First-principles data

Cu3SiTe4 (I-42m), (101) surface / r²SCAN / electron work function: 5.07 eV
(010)-oriented Ge2 Zr1 surface (Cmcm, no. 63) / r²SCAN / electron work function: 4.25 eV
CuAl (Pm-3m), (211) surface / r²SCAN / electron work function: 4.56 eV
Sc2Ir3Al (Cmmm), (100) surface / r²SCAN / electron work function: 4.44 eV
(010)-oriented Ti1 W1 surface (Cmmm, no. 65) / r²SCAN / electron work function: 4.38 eV
(113)-oriented Hf1 Ir4 Mg3 surface (P4/mmm, no. 123) / r²SCAN / electron work function: 4.25 eV
(20$\bar{2}$1)-oriented Ba2 Cd6 Sn3 surface (P$\bar{6}$2m, no. 189) / r²SCAN / electron work function: 3.50 eV
(110)-oriented Cd2 H1 Pd6 surface (Fm$\bar{3}$m, no. 225) / r²SCAN / electron work function: 4.64 eV
(310)-oriented Cu4 Pd8 Sr1 surface (I4/mmm, no. 139) / r²SCAN / electron work function: 4.46 eV
Mg2Pd2Ga (Immm), (001) surface / r²SCAN / electron work function: 3.26 eV
(001)-oriented Bi1 Te1 Ti3 surface (P4/nmm, no. 129) / r²SCAN / electron work function: 4.15 eV
(103)-oriented Co1 Fe1 Zr1 surface (Imma, no. 74) / r²SCAN / electron work function: 3.87 eV